According to r2SCAN, 3R-silver gallate has a C33 of 449.3 GPa, a C44 of 13.49 GPa and a Poisson's ratio (Voigt–Reuss–Hill average) of 0.362.

At the HSE06 level, monoclinic ordered In0.2Al0.8As0.2P0.2Sb0.6 (Cm) (remark: doubtful: it includes the strain energy of another functional's geometry) shows a formation energy from the elements of -0.37 eV per atom.

At the r2SCAN level, tetragonal CoMn (P4/mmm) (with the lattice vectors of IrMn) (remark: doubtful) shows a B0 of 66 GPa.

According to r2SCAN, SrZnSn (P-6m2) has a cell volume per atom of 28.6 A^3/atom.

According to PBEsol, tetragonal ordered BeS0.5Se0.5 (I-42d) ((100) plane strained biaxially by -3%) has a hole effective mass (harmonic mean over directions) of 0.403 m0, a strain energy of 15.21 meV per atom and an average in-plane stress (tensile positive) of -5.253 GPa.

According to PBEsol, SrCa5Pt3Li3 (Cm) has a cell volume per atom of 27.6 A^3/atom.

At the r2SCAN level, Pb4Ga4GeS12 (P-421c) (+2.4% biaxial strain in the (001) plane) (remark: without LO-TO splitting) shows a highest phonon wavenumber at q = 0 (without LO–TO splitting) of 392 1/cm.

At the r²SCAN+D3(BJ) level, tetragonal Nb5S2 (I4/mmm) (remark: doubtful) shows a D(E) averaged from about 0.2 eV below to about 0.2 eV above EF of 0.628 states/eV per atom.